1. Fe6ZrHf5 (Cmmm): r²SCAN unscreened plasma frequency 3.75 eV, v_F,rms 5.11 ×10⁵ m/s, interconnect figure of merit ρλ 18.5 ×10⁻¹⁶ Ω m², ħω_p,min 3.11 eV, largest principal plasma frequency 4.07 eV, ρλ product along the best axis 15.4 ×10⁻¹⁶ Ω m²
2. PdYBaSe3 (P2_1/m): r²SCAN+rVV10 interband imaginary permittivity ε″ at 0.5 eV 5.5, interband imaginary permittivity ε″ at 0.75 eV 2.8, interband imaginary permittivity ε″ at 1 eV 1.4, interband imaginary permittivity ε″ at 1.25 eV 1.7, interband imaginary permittivity ε″ at 1.5 eV 2.4, interband imaginary permittivity ε″ at 2 eV 2.7
3. CsRbTlCl3 (P21/m): r²SCAN+rVV10 shortest Tl–Cl distance 3.04 Å, shortest Rb–Cl distance 3.24 Å, shortest Cs–Cl distance 3.45 Å
4. Ni2Y5Si (I4/mcm): r²SCAN E_f -0.41 eV atom⁻¹
5. ZnRu6Zr5 (Immm): r²SCAN rigidity modulus 86.4 GPa, elastic modulus 226 GPa, Poisson's ratio 0.31, density 9.38 g/cm³, bulk modulus (K) 193 GPa, A_U 0.14
6. CrSbS (P213): r²SCAN electron DOS effective mass 3.2 m0, 300 K effective density of conduction-band states N_C 1.4e+20 cm⁻³, gap to the next-higher conduction band in the same spin channel 0.00 eV, separation between the spin-up and spin-down conduction band minima 0.46 eV, hole effective mass m_h* 0.87 m0, density-of-states mass m_d* for holes 3.0 m0
7. Na2UTiO6 (R3): r²SCAN shifted to the HSE06 gap direct absorption onset at α = 1 μm⁻¹ 4.09 eV, calculated onset energy in excess of the band gap E_g 0.05 eV, direct absorption onset at α = 10 μm⁻¹ 4.68 eV, α_direct at λ = 589 nm 0.00 per μm, theoretical maximum power conversion efficiency of a 0.5 μm thick solar cell from direct absorption 0.0 %
8. Cs5P5Se12 (P-4): r²SCAN+rVV10 average Bader charge of Cs 0.81 e, average Bader charge of P 0.45 e, average Bader charge of Se -0.52 e